First-principles data

With PET-OMAD-S (machine-learned potential), we obtain for Ge2LaPdZn (100) [I-4m2] (film 6.3 angstroms in thickness) (remark: doubtful: the cell's symmetry or starting geometry may have kept it from a lower structure) a surface energy of 1.11 J/m².
With PBEsol+SOC, we obtain for the (100) surface of BaTiNiAs2 [I-4m2] (8.0 Å film) (remark: doubtful: it includes the strain energy of another functional's geometry) a surface energy of 1.15 J/m².
With vdW-DF2, we obtain for AlBaCu2 (010) [Pmmn] (film 13.9 angstroms in thickness) a surface energy of 0.79 J/m².
Calculations on Ga2InPd8 (001) [Immm] (film 18.2 angstroms in thickness) with HSE (remark: doubtful: it includes the strain energy of another functional's geometry) yield a surface energy of 1.41 J/m².
With MS-PBEl, we obtain for platinum silicide (101) [I4/mcm] (film 8.0 angstroms in thickness) (remark: doubtful: it includes the strain energy of another functional's geometry) a surface energy of 1.51 J/m².
With PET-OMat-S (machine-learned potential), we obtain for AgHfZr4 (110) [P4/mmm] (film 6.6 angstroms in thickness) a surface energy of 1.46 J/m².
With EAM (force field), we obtain for AgCu5 (010) [Amm2] (film 6.6 angstroms in thickness) a surface energy of 1.30 J/m².
With HSE, we obtain for cerium antimonide (110) [Fm-3m] (film 11.1 angstroms in thickness) (remark: doubtful: it includes the strain energy of another functional's geometry) a surface energy of 1.04 J/m².